cobalt monoaluminide (Pm-3m), free-standing (110) nanofilm (thickness 0.8 nm), 4-atomic-layer slab, ordered H adsorption on the top side at a coverage of 8.9 × 10¹⁴ atoms/cm², conduction along [001] at 300 K
functional: PBEsol
remark: not checked against measurements
width-normalised ballistic conductance for a chemical potential shift of -0.2 eV: 9.74 G₀/nm
width-normalised ballistic conductance for a chemical potential shift of -0.1 eV: 8.64 G₀/nm
width-normalised ballistic conductance for a chemical potential shift of +0.1 eV: 6.09 G₀/nm
width-normalised ballistic conductance for a chemical potential shift of +0.2 eV: 6.14 G₀/nm

tantalum monophosphide (I41md), free-standing (112) nanofilm (thickness 0.65 nm), [11-1] transport at 300 K, 6 atomic planes, top and bottom surfaces differ, upper one terminated by Ta
functional: RPBE on rescaled r²SCAN geometries
remark: not checked against measurements; functionals differ widely on its moments
width-normalised ballistic conductance for a chemical potential shift of -0.2 eV: 3.07 G₀/nm
width-normalised ballistic conductance for a chemical potential shift of -0.1 eV: 3.50 G₀/nm
width-normalised ballistic conductance for a chemical potential shift of +0.1 eV: 2.89 G₀/nm
width-normalised ballistic conductance for a chemical potential shift of +0.2 eV: 2.79 G₀/nm

ruthenium metal (P63/mmc), free-standing (10-10) nanofilm (thickness 0.23 nm), 2 atomic layers, both surfaces Ru-terminated and cleaved 0.78 Å above the next layer, T = 300 K, transport along [0001]
functional: r2SCAN
remark: not checked against measurements; the relaxation wasn't fully converged; magnetic here, unlike the bulk, perhaps spuriously
width-normalised ballistic conductance for a chemical potential shift of -0.2 eV: 5.02 G₀/nm
width-normalised ballistic conductance for a chemical potential shift of -0.1 eV: 5.24 G₀/nm
width-normalised ballistic conductance for a chemical potential shift of +0.1 eV: 4.94 G₀/nm
width-normalised ballistic conductance for a chemical potential shift of +0.2 eV: 5.22 G₀/nm

tantalum mononitride (P-6m2), free-standing (0001) nanofilm (thickness 2.16 nm), 15 atomic layers, Ta-terminated on both sides, T = 300 K, transport along [1-100]
functional: PBEsol on rescaled r²SCAN geometries
remark: not checked against measurements; functionals differ widely on its moments
ballistic conductance normalised to width: 9.02 G₀/nm
conductance per unit cross-section in the ballistic limit: 0.324 ×10¹⁵ S/m²
ballistic conductance per unit area normalised by its bulk value: 6.99
conductivity relative to bulk at the same constant relaxation time: 6.45